DFT results

When a N-on-O substitution (next to 1 Fe and 2 Nb) in ferric niobate (space group Cmmm, orthorhombic) (1 in 24) is calculated with PBE (remark: doubtful), the net spin magnetisation per cell is 0.334 μB and the largest atomic spin magnetic moment is 3.704 μB. When a Sn-on-As substitution (site 1 of 3) in In$_{2}$Ga$_{2}$PAs$_{3}$ (space group R3m, rhombohedral) (1 in 12) is calculated with TPSS (remark: doubtful: the moment doesn't fit the electron count, so bands are partly filled on this k-mesh), the net spin magnetisation per cell is 0.630 μB and the largest atomic spin magnetic moment is 0.148 μB. When a neutral Sn-on-Ti antisite in Heusler TiCo$_{2}$Sn (32-atom cell) is calculated with r²SCAN+rVV10, the net spin magnetisation per cell is 16 μB and the largest atomic spin magnetic moment is 1.247 μB. We ran PBE+U+D3 on neutral H at an interstitial site in Rb$_{3}$NaMg$_{4}$F$_{12}$ (space group Im-3m, cubic) (40-atom cell) and found that its net spin magnetisation per cell is 1 μB and its largest atomic spin magnetic moment is 0.656 μB.